DFT results

LiH3NCl (P2_1, no. 4)
functional: HSE06+D3
average electron effective mass: 0.51 mₑ

Cu2Rb2STe (Amm2, no. 38)
functional: PBEsol+D3(BJ)
remark: doubtful: it includes the strain energy of another functional's geometry
formation energy per atom: -0.53 eV per atom